According to BLYP, a (110) slab of Mg2Y3Ag (P4/mmm) (5.2 Å film) (remark: doubtful) has a DOS within ~0.2 eV of EF of 1.352 states/eV per atom.
At the MACE-MPA-0+D3(BJ) (machine-learned potential) level, Sr2SeI2 (C2/m) shows a mean atomic volume of 38 Å3/atom.
At the r2SCAN level, Nb substituting for Te (site 2 of 2) in Ag2Te2O7 (Imma) (1 in 8) shows an energy of substitution of -6.8 eV.
According to r²SCAN+SOC, a (10-10) slab of Mg3La3Pt2Pd (P-62m) (13.2 Å film) has a surface formation energy of 1.1 J m⁻².
At the PBEsol level, the (110) surface of Mn2CoSb (F-43m) (6.3 Å film) (remark: doubtful) shows a work function Φ of 4.4 eV.
According to HISS, the (001) surface of CmAs (Fm-3m) (11.6 Å film) (remark: doubtful: it includes the strain energy of another functional's geometry) has a surface formation energy of 0.7 J m⁻².
At the BEEF-vdW level, FeCo4 (I4/m) shows a net spin moment of 1.9 μB/atom. In the lab, Fe0.2Co0.8 (alloy) shows a saturation moment per atom of 1.95 μB.
At the PBEsol level, a (010) slab of Cd3HgSeTe3 (Cm) (9.1 Å film) shows an electron affinity of 4.2 eV.
According to optB86b-vdW, a (110) slab of HfPdAgAl (F-43m) (9.1 Å film) has a work function Φ of 4.3 eV.
According to r2SCAN, PdPbF6 (R-3m) has an a-axis lattice constant of 7.287 Å and a cell parameter along the c axis of 6.985 Å.
At the r2SCAN level, ordered GaSb0.75As0.25 (Cm) shows a DOS within ~0.4 eV of EF of 0.033 states/eV per atom and a mixing energy relative to GaAs and GaSb in the P63mc structure of 26.64 meV/atom.
At the r2SCAN level, Zr4AsN3 (Pm-3m) (remark: doubtful: the cell and its end members may not have kept one structure) shows a mixing energy relative to ZrN and ZrAs in the Fm-3m structure of 510.3 meV/atom.
At the vdW-DF-cx level, the neutral point defect Vac_Cl (site 1 of 2) in Li2AgBiCl6 (R3) (30-atom cell, from the pure elements) (remark: doubtful: it includes the strain energy of another functional's geometry) shows a ΔEf of 3.3 eV.
According to r²SCAN+rVV10, As substituting for Ga in V2GaC (P63/mmc) (1 in 8) has a DOS within ~0.4 eV of EF of 0.574 states/eV per atom.
According to HSE06, ordered K0.5Li0.5Br (Cmcm) has a heat of formation of -1.8 eV atom⁻¹.
At the HSE06 level, a (100) film of NiHfAs2 (about 10 Å thick (on the ordered crystal's own axes), with Sb for the outermost As) shows a DOS within ~0.2 eV of EF of 0.418 states/eV per atom.